Simulation summary

At the r2SCAN+rVV10 level, Ba4Sr12LaAsS16 [P-1] shows a volume of 29 Å³/atom.

According to r2SCAN, Mg3Hg(SO4)4 [P-4m2] has a volume of 11 Å³/atom.

At the r2SCAN level, a (201̄)-oriented Fe₇Ga₃ surface [C2/m, no. 12] shows a work function φ of 4.5 eV.

According to HSE06, pyrochlore Cd₂Sb₂O₇ has a calculated min. direct gap of 2.38 eV and a calculated E_g (with SOC) of 2.24 eV.

According to the RPA on parting layers (on PBEsol's orbitals, with r2SCAN+rVV10's spacing and relaxation), VSbO₄ [C2/c, no. 15] has an exfoliation energy in the random phase approximation of 30.1 meV/Å^2.

At the r2SCAN level, Ca₂Ti₃O₈ [C2/m, no. 12] shows a total magnetic moment per atom of 0.0 μB/atom.

According to r2SCAN+U, MgMo₂O₄ [Fd3̄m, no. 227] has a K_0 of 158 GPa.

At the r2SCAN level, Mg₃₁TiIrV₁₅O₇₂ [P3, no. 143] shows a heat of formation of -2.8 eV per atom.

According to r2SCAN+rVV10, CaHf₈Sn₇S₂₄ [Pm, no. 6] has a heat of formation of -1.4 eV per atom.

According to r2SCAN, RbAgTe [Pmma, no. 51] has a ρ_calc of 4.71 g/cm^3, an energy above the lowest-energy combination of other phases of 54 meV per atom and a cohesion energy of 2.68 eV per atom.

At the r2SCAN level, the neutral Ag vacancy in KNa₂CuAg₂As₂ [C2/m, no. 12] shows a change in net magnetic moment per vacancy of 0.00 Bohr magnetons.

At the r2SCAN+rVV10 level, LiHg₂Cd₈RuS₁₂ [P1, no. 1] shows a volume of 24 Å³/atom.

According to r2SCAN, Pd5AlSi [P4/mmm] has a heat of formation of -0.7 eV per atom.

At the r2SCAN level, a (221)-oriented Fe₄B surface [P4̄2₁c, no. 114] shows a surface energy γ of 2.4 J/m2.

At the a photodiode's simulation (drift-diffusion, with r2SCANh's gap and AMSET on r2SCAN's bands) level, In2Ga13RhO24 [P1] (wavelength: 405, thickness: 1000, diameter: 30, bias: 2, gap: own, bands: semilocal) shows a photodiode 3 dB bandwidth of 0.61 GHz, a quantum efficiency η at λ = 405 nm of 11 %, a bandwidth-efficiency product (BEP) of 0.07 GHz and a saturation current density J_sat of 160.0 A/cm².

According to r2SCAN+rVV10, NbS [I4₁md, no. 109] has a ρ_calc of 6.69 g/cm^3, an energy above the lowest-energy combination of other phases of 40 meV per atom, a cohesion energy of 6.05 eV per atom and a density of states at the Fermi level of 0.52 per eV per atom.

According to r2SCAN, CoScCrO₄ [Imma, no. 74] has a total magnetic moment per atom of 0.0 μB/atom.

According to r2SCAN+rVV10, NaLiGa₂Ge₂Se₈ [P4̄, no. 81] has a heat of formation of -0.7 eV per atom.

At the r2SCAN level, AgIrS₂ [R3m, no. 160] shows a total magnetic moment per atom of 0.0 μB/atom.

At the r2SCAN level, Ti₃VO₆ [R3̄, no. 148] shows a K_0 of 220 GPa.

At the HSE06 level, B₃S₄I [P3₁21, no. 152] shows a calculated energy band gap of 3.7 eV.

According to r2SCAN, CuHfTe2 [P3m1] has a ρ_calc of 8.17 g/cm^3, an energy above the lowest-energy combination of other phases of 299 meV per atom, a cohesion energy of 4.14 eV per atom and a density of states at the Fermi level of 0.58 per eV per atom.

According to r2SCAN, Ag2CuVO4 [Cc] has a heat of formation of -1.3 eV per atom.

According to r2SCAN, AlHf₄N₃ [P6₃/mmc, no. 194] has a rigidity modulus of 134 GPa and a Young's modulus E of 330 GPa.